{"formula": "NbRuCoGa", "sg": "F-43m", "xc": "MS-PBEl", "formation energy [eV per atom]": -0.4}
{"formula": "Ti6MoCu", "sg": "Pmmm", "xc": "SG4", "calculated band gap [eV]": 0.0}